| Crystal | Space group | Case | Method | Result |
|---|---|---|---|---|
| cubic MgIn3N4 | P-43m | - | r2SCAN+rVV10 | ρ 5.93 g/cm^3; energy above the convex hull of competing phases 196 meV per atom; cohesive energy (E_coh) 3.74 eV atom⁻¹; Fermi-level density of states 0.51 per eV per atom |
| rhombohedral CsPbSb | R-3m | - | r2SCAN+rVV10 | mean atomic volume 42.3 Å³/atom |
| orthorhombic CaAlO(BO3) | Pccn | - | DFT-r2SCAN | static dielectric constant ε_0 6.6 |
| rhombohedral Mg3Sc4O8 | R-3m | wavelength: 633, thickness: 10 | DFT-r2SCAN | lowest principal plasma energy 0.56 eV; second-highest principal plasma energy divided by the highest 1; width of the transparency window above the lowest plasmon 3.56 eV; optical reflectance for 633 nm light 18 %; plasmonic FOM (−Re ε/Im ε) at 633 nm 0.00; lightness L* 30 |
| tetragonal K2MnV2O7 | P4_2/mnm | - | r2SCAN+rVV10 | net magnetization 0.00 μB/atom |
| monoclinic HgNiMn2O6 | C2/m | - | r2SCAN+DMFT at 600 K with no U on the anions | photon energy at which an insulator's DMFT absorption coefficient reaches 5 μm⁻¹ 2.4 eV; α_sol (200 nm film, DMFT) 29 %; DMFT absorption coefficient at 633 nm 3.0 per μm; 633 nm optical reflectivity within DMFT 19 %; paramagnetic-phase gap from DMFT optics 1.9 eV |
| BaCaLa2O2F6 | P4mm | - | DFT-HSE06 | computed band-gap energy 5.67 eV |
| monoclinic YNiO3 | P2_1/c | - | r2SCAN+U | ρ 6.13 g/cm^3; energy above the convex hull of competing phases -18 meV per atom |